Computed values

alpha-B2O3 (P3121), neutral O vacancy (site 2 of 2), 45-atom cell, B-rich
functional: DFT-PBEsol
formation energy: 1.76 eV